InGaZnO4 [P2/m], Al on Ga's site next to interstitial F, Ga and Zn ordered in rows, charge 0, spin 1/2, about C1 symmetry, nucleus: O with 1 Ga at 1.83 Å, 1 Al at 2.07 Å and 1 Zn at 2.20 Å, with the most spin by r2SCAN on HSE06 geometries (remark: in a test radical the isotropic part was over 25% off the all-electron value) => isotropic hyperfine parameter a for ¹⁷O -83.4 MHz, anisotropic ¹⁷O hyperfine coupling constant b (A∥ = a + 2b) -99.6 MHz
monoclinic Ga2O3, V_{O}-V_{O} pair, on the O site with 3 Ga neighbours at a mean 1.91 Å and the O site with 3 Ga neighbours at a mean 1.87 Å, net spin 0 μB at charge +2 and 1 μB at charge +1 by DFT-r2SCAN (remark: one charge is never the lowest (negative U); the host also self-traps holes; such energies were too low in their lab check) => vertical emission energy for recombination of a valence band hole with the defect in charge state +1 1.26 eV
bare Mo(110) surface, C atom (in CH2; bonded to 2 H, and to 3 Mo of the surface) of the adsorbed product of the step Me* → CH2* + H* (earlier: Me is adsorbed alone), coverage 0.89 per nm² by r2SCAN on r2SCAN+rVV10 geometries (remark: the product may have lower forms) => initial-state Bader charge of C (no core hole) -0.89 e, final-state Bader charge of C, including the core-hole charge -1.39 e, ΔN_Bader of the adsorbate (core-hole state minus ground state, overestimates charge transfer) 0.82
amorphous WO3 slab with a surface OH density of 4.1 per nm², modeling the native oxide on tungsten, tetrakis(tert-butoxo)hafnium adsorbed, 1.46 nm² cell by transition-state theory on r2SCAN+rVV10 (remark: not checked against measurements; one patch of a glass that a learned potential made) => activation energy of non-dissociative desorption at 250 °C (Arrhenius) 1.37 eV, log10 of the pre-exponential factor for molecular desorption in s⁻¹ at 250 °C 20.9, log10[k_des,mol (s⁻¹)] at 150 °C 4.5, log10[k_des,mol (s⁻¹)] at 250 °C 7.7, log10[k_des,mol (s⁻¹)] at 350 °C 9.8, log10[k_des,mol (s⁻¹)] at 450 °C 11.3